one Ta atom on substrate-free monolayer 1H-MoS2 with a Mo-centred vacancy including three of its first-shell S atoms (cut from the top face), adatom arriving from the upper side, at its relaxed position, 77-atom periodic layer by r2SCAN+rVV10 → highest filled level relative to the vacuum (on the atom's side) -6.01 eV, lowest empty level relative to the vacuum (on the atom's side) -5.74 eV
TaP [I41md], free-standing 0.41 nm diameter [110] nanowire, longitudinal transport at 300 K, one 4-atom Ta2P2 unit per period by RPBE on rescaled r2SCAN geometries (remark: not checked against measurements) → ballistic conductance 2.00 G₀, ballistic conductance per cross-sectional area 1.14 ×10¹⁵ S/m², ratio to the bulk's ballistic conductance per area 21.3, ratio to the bulk's conductivity (at the same constant relaxation time) 30.5, share of the ballistic conductance in the better-conducting spin channel 50 %
anti-NiAs-type RhB, r2SCAN-relaxed structure by r2SCAN + spin-orbit coupling + Boltzmann transport with a constant mean free path (remark: the same calculation in r2SCAN missed its lab check; a component's sign depends on the scattering that is assumed) → ordinary weak-field Hall coefficient at 295 K (negative if electron-like) (field along a) 1.44 ×10⁻¹⁰ m³/C, ordinary weak-field Hall coefficient at 295 K (negative if electron-like) (field along c) 0.566 ×10⁻¹⁰ m³/C, ordinary weak-field Hall coefficient at 295 K (negative if electron-like) (averaged over directions) 1.15 ×10⁻¹⁰ m³/C
clean (110)-oriented NiAl surface, Si atom (bonded to 2 Cl, and to 2 Ni of the surface) of intact adsorbed SiCl2, adsorbed at a surface density of 1.08 × 10¹⁴ per cm² by PBEsol ΔSCF on r2SCAN+rVV10 geometries (remark: its lab check passed, but had no case like this) → core-level Si 2p3/2 binding energy (from the Fermi level, calibrated to one measured line) 100.59 eV
gaseous Ag(dmae), name: (2-dimethylaminoethoxo)silver by binary-encounter-Bethe (BEB) theory on Hartree-Fock orbitals with an ωB97M-V threshold (remark: not checked against measurements; Hartree-Fock's electronic state may differ from DFT's) → total electron-impact ionization cross section at 8 eV 0.0908 Å², total electron-impact ionization cross section at 10 eV 0.556 Å², total electron-impact ionization cross section at 12 eV 1.27 Å², total electron-impact ionization cross section at 15 eV 2.75 Å², total electron-impact ionization cross section at 20 eV 6.62 Å², total electron-impact ionization cross section at 30 eV 12.7 Å²
quartz (SiO2) [P3221], complex formed by P at the Si position and a vacant O site, charge +1, C1 symmetry, local vibrational mode: the only one, mainly a stretch of O-P, in a phonon gap by DFT-r2SCAN → share of the mode's kinetic energy (on an O 1.56 Å from the defect's P, the higher in share of 2 such) 0.45, share of the mode's kinetic energy (on the defect's P) 0.20, share of the mode's kinetic energy (on an O 1.56 Å from the defect's P, the lower in share of 2 such) 0.08, share of the mode's kinetic energy (on a nearby O) 0.07
bare CoSi2(111), ending in a Si-Co-Si trilayer, surface Si atom (bonded to 3 Co and 2 Si, and to F of the adsorbate; level with the adsorbate-free surface's top heavy atom; one of 2 alike) beside intact adsorbed TiF4, coverage 0.91 per nm² by RPBE ΔSCF on r2SCAN+rVV10 geometries (remark: its lab check passed, but had no case like this) → core-level Si 2p3/2 binding energy (from the Fermi level, calibrated to one measured line) 99.88 eV, core-level Si 2p3/2 binding-energy shift (relative to the substrate's own line) 0.39 eV
splitting of SiFCH3* into CH3* and SiF* on the NiSi2(111) surface with silicon as the outermost layer by rev-vdW-DF2 → C-Si distance in the transition state (breaking bond) 2.19 Å, magnitude of the transition state's imaginary frequency (rigid slab) 290 cm-1, net Bader charge on the adsorbate in the transition state -0.19 e, zero-point correction to the forward barrier -0.05 eV
amorphous In-Ga-Zn oxide (In:Ga:Zn = 1:3:2), Ga atom (bonded to 4 O; 2.73 Å from the defect) at interstitial H (charge -1; as a hydroxyl; nearest metals Ga at 2.3 Å, Zn at 2.6 Å, Ga at 2.7 Å, Zn at 2.9 Å and Zn at 3.3 Å) by DFT-r2SCAN (remark: such values missed their lab check; a learned potential made the glass; metals trap two of the electrons, and in HSE06 such forms are almost never as stable as charge +1) → quadrupole coupling C_Q of ⁷¹Ga 19.9 MHz, field-gradient asymmetry η 0.48
gaseous HfH4, name: hafnium tetrahydride by binary-encounter-Bethe (BEB) theory on Hartree-Fock orbitals with an ωB97M-V threshold (remark: not checked against measurements; Hartree-Fock's electronic state may differ from DFT's) → total electron-impact ionization cross section at 12 eV 0.415 Å², total electron-impact ionization cross section at 15 eV 1.82 Å², total electron-impact ionization cross section at 20 eV 3.81 Å², total electron-impact ionization cross section at 30 eV 5.87 Å², total electron-impact ionization cross section at 50 eV 6.89 Å², total electron-impact ionization cross section at 70 eV 6.86 Å²
aqueous Zr–O cleavage intermediate of Zr(OH)2F-OZr(OH)3 (cluster model for ZrO2) with F⁻ as the attacking species, 3 further explicit waters, etchant at 1 mol/L, a path on which the metal first binds the new group; at this point: with the bond whole and a new group other than water on the metal by B3LYP-D4/C-PCM → Zr-O distance (bond to the leaving group) 2.222 Å
an O vacancy near the interface of amorphous HfO2 on amorphous In3GaZn2O8, 2.8 Å into the amorphous In3GaZn2O8 from interface 2, at a site bonded to 3 In + 1 Zn by DFT-HSE06 (remark: one site in one model) → net spin moment (charge state +1) 1 μB, shortest distance across the vacancy, In-In (charge state +1) 3.19 Å, largest Hirshfeld spin of one atom, on In (charge state +1) 0.25 μB
amorphous In-Ga-Zn oxide (In:Ga:Zn = 4:1:1), O atom (bonded to 3 In at 2.06 to 2.19 Å), defect-free, quenched sample 4 by r2SCAN with semicore states (remark: such values missed their lab check; a learned potential made the glass) → quadrupole coupling C_Q of ¹⁷O 4.97 MHz
Al2O3-covered, arsenic-terminated In0.5Ga0.5As(001), As atom (bonded to 2 Ga at 2.48 Å and 2 In at 2.63 to 2.70 Å; 3.6 Å from the defect's centre; 4.0 Å into the In0.5Ga0.5As from the interface) at O on As's site with added H (charge 0; 4.4 Å into the In0.5Ga0.5As from the interface) in a stack by r2SCAN ΔSCF on HSE06 geometries (remark: atoms' shifts narrowly missed their lab check; one small model of the interface; the alloy is an ordered stand-in) → core-level As 3d binding-energy shift (relative to the mean line inside the In0.5Ga0.5As without the defect) 0.01 eV
tetragonal (P4mm) KNbO3(001) sandwiched between IrO2-terminated SrIrO3(001) electrodes under short-circuit conditions, KO-terminated film of 17 cation planes, cubic perovskite SrIrO3 electrodes coherently strained to the film, sharp interfaces, monodomain by r2SCAN+rVV10 (remark: not checked against measurements) → lower principal strain of the electrode to fit the film (positive if tensile) 0.2 %, higher principal strain of the electrode to fit the film (positive if tensile) 0.2 %
the gas-phase reaction TaF4(OSiMe3) → TaF4 + OSiMe3 by r2SCAN-D4//PBE0-D3(BJ) (remark: not checked against measurements) → bond dissociation enthalpy at 298 K 509.6 kJ/mol
a-HfO2 slab with 6.7 surface OH per nm², reaction O-H* + Hf(NEtMe)4 → O-Hf(NEtMe)3* + HNEtMe (Hf(NEtMe)4 = tetrakis(ethylmethylamido)hafnium) at a full inhibitor layer of acetylacetone (enol) (bound by Hacac + OH* → C5H7O2* + H2O; 3.3 per nm²), A = 1.19 nm² per cell by optB88-vdW//r2SCAN+rVV10 (remark: not checked against measurements; a surface atom is drawn up, over an unknown barrier; an unconfirmed saddle; crowded by its periodic images; one patch of a glass that a learned potential made) → activation barrier (from the adsorbed state) 1.98 eV
SiBr3I adsorbed on Si-terminated TiSi(210) (axes b < c < a) by optB88-vdW//rev-vdW-DF2 (remark: the same calculation in rev-vdW-DF2 missed its lab check; some starts fell apart, so it may be short-lived) → adsorption energy (negative if bound) -1.06 eV, formation energy (against HBr(g), SiH4(g), HI(g) and H2(g)) -4.06 eV
a-InGaZnO4, O atom (neighbours Ga at 1.82 Å (which has 4 O), Zn at 1.98 Å (5 O), In at 2.26 Å (6 O), Zn at 2.29 Å (4 O); 3.9 Å from the defect) at interstitial H (charge -1; as H on metal; nearest metals Ga at 1.6 Å, Zn at 1.8 Å, Zn at 2.9 Å, Ga at 3.1 Å and Zn at 3.5 Å) by r2SCAN ΔSCF (remark: not checked against measurements; a learned potential made the glass; usually not the lowest form at this charge; includes a lasting rearrangement of the glass; without the cell's charged background, about 0.2 eV higher per unit of positive charge) → core-level O 1s binding-energy shift (relative to its element's mean in the defect-free film) 0.22 eV
supported Au_3 cluster on bare β-phase Mo2N(001), before reaction with the surface by r2SCAN+rVV10 (remark: this method missed its lab check; the slab's magnetism may be an artefact; the flat form isn't level) → energy of the heaped or upright form less the flat-lying form 3.23 eV
free-standing (112) slab of tetragonal (P42/nmc) ZrO2 with 8 cation layers, +1.5% biaxially strained bare slab, indexed to a 3.6 × 3.6 × 5.2 Å cell by HSE06 on r2SCAN+rVV10 geometries (remark: not checked against measurements; it may have no barrier to the lower form; only metastable; the k-mesh can miss a band edge) → ionisation energy (mean of both faces) 6.98 eV, electron affinity (mean of both faces) 1.98 eV, theoretical band gap (counting any surface states) 5.00 eV
gaseous NbI2, name: niobium diiodide by binary-encounter-Bethe (BEB) theory on Hartree-Fock orbitals with an ωB97M-V threshold (remark: not checked against measurements; Hartree-Fock's electronic state may differ from DFT's) → total electron-impact ionization cross section at 10 eV 0.256 Å², total electron-impact ionization cross section at 12 eV 1.81 Å², total electron-impact ionization cross section at 15 eV 5.02 Å², total electron-impact ionization cross section at 20 eV 9.00 Å², total electron-impact ionization cross section at 30 eV 13.1 Å², total electron-impact ionization cross section at 50 eV 15.3 Å²
Co [P63/mmc], cleavage through a sheet of Se on Co sites in the (0001) plane, Se coverage 4.78 atoms nm⁻² or 1 per 4 primitive 1×1 cells, no net cell charge, cleavage through a 1.98 Å interlayer gap by DFT-PBEsol → traction (at a rigid opening of 2.2 Å) 4.34 GPa
the gas-phase dissociative electron attachment e⁻ + Ru(dmbd)(CO)2 → Ru(CO)2⁻ + dmbd, dmbd: 2,3-dimethylbutadiene by ωB97M-V//ωB97X-D3(BJ) (remark: not checked against measurements) → thermochemical threshold energy at 0 K 1.58 eV
B substituting for one Al atom at a depth of 4.1 Å in Al/Co-terminated CoAl(110) by rev-vdW-DF2 → height of B above the clean surface's top atoms -4.13 Å, displacement of B from the lattice site 0.01 Å, distance from B to the nearest Co 2.22 Å, Bader charge of B -0.26 e, largest displacement of a host atom 0.22 Å
gas-phase ion-pair dissociation e⁻ + HOF → OF⁻ + H⁺ + e⁻ by CCSD(T)//ωB97X-D3(BJ) (remark: not checked against measurements) → thermochemical threshold energy at 0 K 15.57 eV
non-crystalline Si3N4 with 4.3 surface NH2 and 4.3 surface NH per square nanometer, tricarbonyl(2,3-dimethylbutadiene)ruthenium adsorbed on a full inhibitor layer of acetic acid (bound by AcOH + NH2* → C2H3O2* + NH3; 4.3 per nm²), supercell area 1.16 nm², p_gas = 10 Pa by transition-state theory on HSE06-D3(BJ)//r2SCAN+rVV10 (remark: not checked against measurements; one patch of a glass that a learned potential made; the slab has a lower form; with estimated vibrations) → log10 of the equilibrium fractional coverage by the intact molecule, ignoring reactions (250 °C) -8.6
an N vacancy near the interface of pseudomorphic Al0.5Ga0.5N on GaN(0001), 1.0 Å into the Al0.5Ga0.5N from interface 1, the Ga face, (0001), of GaN against Al0.5Ga0.5N, at a site bonded to 1 Al + 3 Ga by DFT-HSE06 (remark: one site in one model; this method missed its lab check) → isotropic Ga-69 hyperfine coupling of the atom with the most spin (charge state +2) 80.2 MHz
Ru [P63/mmc], F trapped at a vacancy by PBEsol on rescaled r2SCAN geometries (remark: not checked against measurements) → log10 of the vacancies per host atom needed to trap half of the F (100 °C) -62.3, log10 of the vacancies per host atom needed to trap half of the F (400 °C) -34.9, log10 of the vacancies per host atom needed to trap half of the F (800 °C) -22.2
Al_Hf in the TiN(001)/m-HfO2(010)/TiN(001) stack, in m-HfO2, 3.3 Å from the outermost atomic plane of the electrode at interface 1, coordinated by 7 O, 9.4×10¹³ cm⁻² by LAK (remark: one site in one model) → number of Bader electrons that the electrode gains from the defect -0.52, Bader charge of the Al atom 2.60 e
(10-14) MgCl2 surface, reaction Mg* + 2 Cl* + Hacnac(g) → Mg vacancy + MgCl(acnac)(g) + HCl(g) (acnac = 4-iminopent-2-en-2-olate) at a top Mg atom (originally bonded to 5 Cl), surface area of 1.56 nm² per cell by rev-vdW-DF2//r2SCAN+rVV10 (remark: r2SCAN+rVV10 missed its lab check on which materials etch) → overall reaction energy per atom removed 2.65 eV
MgO, Sc at the Mg position, charge-state-specific ground-state geometry by DFT-HSE06 (remark: the supercell may bias an open shell's anisotropy; not checked against measurements) → change in formation energy at a hydrostatic volume change of -1.5% (charge 0) 101 meV, change in formation energy at a hydrostatic volume change of +1.5% (charge 0) -97 meV, change in formation energy at -2% biaxial strain in the (001) plane in the most favourable orientation (charge 0) 176 meV, change in formation energy at +2% biaxial strain in the (001) plane in the most favourable orientation (charge 0) -217 meV, change in formation energy at -1% strain under uniaxial stress along [110] in the most favourable orientation (charge 0) 36 meV, change in formation energy at +1% strain under uniaxial stress along [110] in the most favourable orientation (charge 0) -59 meV